Simulation summary

Formula; Space group; System; Method; Result
cubic TiCu₃; Fm3̄m; -; r2SCAN; volume 12.7 Å³/atom
trigonal LaPtI; P3̄m1; ultrathin sheet, 1 layer thick; rVV10; cleavage energy 0.29 J/m2